DFT results

[r2SCAN meta-GGA] an extra Rh atom in phosphosilicate glass with one P to eight Si, charge +1, mean over cells (remark: the glass is a bond-switching model): Bader charge of Rh at the migration saddle point = 0.74 e, total magnetic moment at the transition state of migration = 2 Bohr magnetons, Rh nearest-neighbor distance at the top of the migration barrier = 2.20 angstrom, network deformation energy of the glass in the activated state of the diffusion hop = 0.59 eV
[r2SCAN meta-GGA] cubic Ta [Im-3m], Rh at a substitutional site (Rh_Ta): partial charge on rhodium from Bader analysis = -1.48 e, μ(Rh) = 0 Bohr magnetons, V_rel = -5.7 Å³, d_min(Rh-Ta) = 2.83 angstrom
[r2SCAN meta-GGA] interstitial Rh in amorphous GeO2, charge state +1, averaged over the lowest-energy site in each cell (remark: a learned potential made the glass): Bader partial charge of rhodium = 0.73 e, N↑ − N↓ = 1 Bohr magnetons
[r2SCAN on r2SCAN+rVV10 geometries] pristine Rh(111), surface Rh atom (bonded to 9 Rh, and to C of the adsorbate; level with the adsorbate-free surface's top heavy atom; one of 3 alike) beside intact adsorbed CH3, 1.01 nm⁻² coverage: ground-state partial charge on Rh from Bader analysis = 0.05 e, Bader charge of Rh with the core hole (hole charge included) = -0.07 e
[r2SCAN meta-GGA] cubic TaC [Fm-3m], Rh diffusion via vacancies, substituting for Ta, as a complex with a vacant Ta site: rhodium Bader net charge in the minimum-energy state = 0.57 e, local magnetic moment on Rh in the most stable configuration = 0 Bohr magnetons, defect-induced volume change upon relaxation, lowest-energy state = -3.1 Å³, minimum Rh-C distance in the ground state = 2.17 angstrom
[r2SCAN meta-GGA] interstitial Rh in amorphous Ga2O3, charge state +2, averaged over cells (remark: a learned potential made the glass): Bader charge of Rh at the migration saddle point = 0.97 e, total magnetic moment at the transition state of migration = 1 Bohr magnetons, Rh nearest-neighbor distance at the top of the migration barrier = 1.92 angstrom, network deformation energy of the glass in the activated state of the diffusion hop = 4.36 eV
[r2SCAN meta-GGA] an extra Rh atom in amorphous SrTiO3, charge +3, mean over cells' lowest sites (remark: a learned potential made the glass): Bader partial charge of rhodium = 1.23 e, N↑ − N↓ = 0.0 Bohr magnetons
[r2SCAN meta-GGA] TiB2 [P6/mmm], added Rh atom, having taken the site of one B, which it pushed off: partial charge on rhodium from Bader analysis = -1.23 e, μ(Rh) = 0 Bohr magnetons, V_rel = 24.5 Å³, d_min(Rh-B) = 1.95 angstrom, d_min(Rh-Ti) = 2.46 angstrom
[r2SCAN meta-GGA] hexagonal ZrB2 [P6/mmm], B-site Rh (Rh_B): partial charge on rhodium from Bader analysis = -1.41 e, μ(Rh) = 0 Bohr magnetons, V_rel = 15.5 Å³, d_min(Rh-B) = 2.03 angstrom, d_min(Rh-Zr) = 2.63 angstrom
[r2SCAN meta-GGA] MoSi2 [I4/mmm], Rh migration by the vacancy mechanism, on Mo's site, paired with a vacancy of Mo: rhodium Bader net charge in the minimum-energy state = -0.76 e, local magnetic moment on Rh in the most stable configuration = 0 Bohr magnetons, defect-induced volume change upon relaxation, lowest-energy state = -4.0 Å³, minimum Rh-Si distance in the ground state = 2.60 angstrom, minimum Rh-Mo distance in the ground state = 3.16 angstrom
[r2SCAN meta-GGA] cubic ZrN [Fm-3m], Rh diffusion via vacancies, substituting for Zr, as a complex with a vacant Zr site: rhodium Bader net charge in the minimum-energy state = -0.06 e, local magnetic moment on Rh in the most stable configuration = 0 Bohr magnetons, defect-induced volume change upon relaxation, lowest-energy state = -0.6 Å³, minimum Rh-N distance in the ground state = 2.08 angstrom, minimum Rh-Zr distance in the ground state = 2.58 angstrom
[r2SCAN meta-GGA] hexagonal Ti2AlN [P63/mmc], Ti-site Rh (Rh_Ti): partial charge on rhodium from Bader analysis = -1.75 e, μ(Rh) = 0 Bohr magnetons, V_rel = -0.5 Å³, d_min(Rh-N) = 2.38 angstrom, d_min(Rh-Al) = 2.52 angstrom, d_min(Rh-Ti) = 2.99 angstrom